Calculated properties

Crystal	Symmetry	Method	Remark	Result	measured
Ti2Te	Pnma	r2SCAN	the magnetic order is undecided	maximum local magnetic moment 0.27 μ_B; spontaneous magnetization 0.00 T; Fermi-level spin polarization magnitude 0.00 %; FM stabilisation energy against the most favourable competing order -1 meV per magnetic atom	-
manganese selenite	Pnma	r2SCAN	-	maximum local magnetic moment 4.21 μ_B; spontaneous magnetization 0.00 T; FM stabilisation energy against the most favourable competing order -26 meV per magnetic atom	ordered moment 4.64 μB (perovskite, for Mn, 2.6 K, neutron powder diffraction)
MgInCrSe4	Imma	r2SCAN	-	maximum local magnetic moment 2.95 μ_B; spontaneous magnetization 0.00 T; FM stabilisation energy against the most favourable competing order -9 meV per magnetic atom	-
Mn3Al	I4/mmm	r2SCAN	-	maximum local magnetic moment 3.61 μ_B; spontaneous magnetization 0.44 T; Fermi-level spin polarization magnitude 79 %	-
Gd16Bi15PO48	R3	r2SCAN	the magnetic order is undecided	maximum local magnetic moment 6.85 μ_B; spontaneous magnetization 0.00 T; FM stabilisation energy against the most favourable competing order -3 meV per magnetic atom	-
MnAu8Sc7S16	C2/m	r²SCANh	the magnetic order is undecided	maximum local magnetic moment 3.88 μ_B; spontaneous magnetization 0.06 T; FM stabilisation energy against the most favourable competing order 0.0 meV per magnetic atom	-
MnRu5Ga4	P4/mmm	r2SCAN	the magnetic order is undecided	maximum local magnetic moment 3.23 μ_B; spontaneous magnetization 0.00 T; Fermi-level spin polarization magnitude 0.00 %; FM stabilisation energy against the most favourable competing order -1 meV per magnetic atom	-
hexagonal rubidium hexafluoromanganate(IV)	-	r²SCAN+U	the magnetic order is undecided	maximum local magnetic moment 2.50 μ_B; spontaneous magnetization 0.24 T; FM stabilisation energy against the most favourable competing order 0.0 meV per magnetic atom	-
Mn11Si8	Pnma	r2SCAN	-	maximum local magnetic moment 3.31 μ_B; spontaneous magnetization 1.41 T; Fermi-level spin polarization magnitude 27 %; FM stabilisation energy against the most favourable competing order 19 meV per magnetic atom	-
Fe5Co2	R-3m	r2SCAN	-	maximum local magnetic moment 3.00 μ_B; spontaneous magnetization 2.50 T; Fermi-level spin polarization magnitude 6 %; FM stabilisation energy against the most favourable competing order 200 meV per magnetic atom	-
ZrTi2Ge	Cmcm	r2SCAN	-	maximum local magnetic moment 0.62 μ_B; spontaneous magnetization 0.00 T; Fermi-level spin polarization magnitude 0.00 %; FM stabilisation energy against the most favourable competing order -14 meV per magnetic atom	-
Cr3Al2B2	Cmmm	r2SCAN	-	maximum local magnetic moment 3.17 μ_B; spontaneous magnetization 0.00 T; Fermi-level spin polarization magnitude 0.00 %; FM stabilisation energy against the most favourable competing order -68 meV per magnetic atom	-
Ti5Sn	Cmcm	r2SCAN	-	maximum local magnetic moment 0.78 μ_B; spontaneous magnetization 0.00 T; Fermi-level spin polarization magnitude 0.00 %	-
manganese bromide	P-3m1	r²SCAN+rVV10	-	maximum local magnetic moment 4.49 μ_B; spontaneous magnetization 0.00 T; FM stabilisation energy against the most favourable competing order -4 meV per magnetic atom	ordered moment 5 μB (trigonal, for Mn, 1.35 K)
Ba2MnO4	Pnma	r2SCAN	-	maximum local magnetic moment 2.17 μ_B; spontaneous magnetization 0.00 T; FM stabilisation energy against the most favourable competing order -8 meV per magnetic atom	-
Ti2Mn3Ge	R-3m	r2SCAN	-	maximum local magnetic moment 2.68 μ_B; spontaneous magnetization 0.14 T; Fermi-level spin polarization magnitude 10 %	-
C15 ZrFe2	Fd-3m	r2SCAN	-	maximum local magnetic moment 2.51 μ_B; spontaneous magnetization 0.93 T; Fermi-level spin polarization magnitude 11 %; FM stabilisation energy against the most favourable competing order 151 meV per magnetic atom	ordered moment 1.56 μB (MgCu2 type, for Fe), saturation moment per atom 1.04 μB (cubic Laves, polycrystal, 4.2 K, saturation magnetization)
Sm16MoZn7Sb32	I-42m	r²SCAN+rVV10	4f moments left out; the magnetic order is undecided	maximum local magnetic moment 0.68 μ_B; spontaneous magnetization 0.01 T; Fermi-level spin polarization magnitude 21 %; FM stabilisation energy against the most favourable competing order 2 meV per magnetic atom	-
CaCrP2O7	P-1	r²SCAN+U	-	maximum local magnetic moment 3.11 μ_B; spontaneous magnetization 0.00 T; FM stabilisation energy against the most favourable competing order -9 meV per magnetic atom	-
La2MgMnO6	R-3	r2SCAN	the magnetic order is undecided	maximum local magnetic moment 2.47 μ_B; spontaneous magnetization 0.00 T; FM stabilisation energy against the most favourable competing order -5 meV per magnetic atom	-
Fe4GaAl3	Pmmm	r2SCAN	-	maximum local magnetic moment 2.51 μ_B; spontaneous magnetization 0.00 T; Fermi-level spin polarization magnitude 0.00 %	-
Ru3Ga	P4/mmm	r2SCAN	-	maximum local magnetic moment 0.44 μ_B; spontaneous magnetization 0.00 T; Fermi-level spin polarization magnitude 0.00 %; FM stabilisation energy against the most favourable competing order -8 meV per magnetic atom	-
Hg2Ir2O7	Fd-3m	r²SCAN+rVV10	the magnetic order is undecided	maximum local magnetic moment 0.22 μ_B; spontaneous magnetization 0.10 T; Fermi-level spin polarization magnitude 1 %; FM stabilisation energy against the most favourable competing order -1 meV per magnetic atom	-
Fe6Ga2B	Fm-3m	r2SCAN	-	maximum local magnetic moment 2.47 μ_B; spontaneous magnetization 1.61 T; Fermi-level spin polarization magnitude 59 %	-